Simulation summary

According to PBE, a sheet of InGaS2 (+0.5% uniaxial strain along a shortest lattice vector) (remark: doubtful) has a hole mass (harmonic mean over directions) of 3.431 m_e.
According to PET-OMat-S (machine-learned potential), Nb3TaN4 (Cmmm) has a bulk modulus of 277 GPa.